ThNCl (R-3m)
functional: r²SCAN+rVV10
total magnetic moment per atom: 0.0 μB per atom